* orthorhombic Ag1 Ge2 Ir1(100) slab (Pmn2₁), 3.7-Å-thick slab: DFT-PBEsol surface formation energy 1.07 J/m²
* tetragonal BiOBr, 2D slab, 2 monolayers: PET-MAD-S 1.6+D3(BJ) (machine-learned potential) cleavage energy 0.35 J/m²